compound; symmetry; method; result
HfNbSe₃Te; No. 156; DFT (LDA); computed band gap 0.0 eV
NiSiZr; No. 139; DFT (PBEsol); formation energy -0.9 eV/atom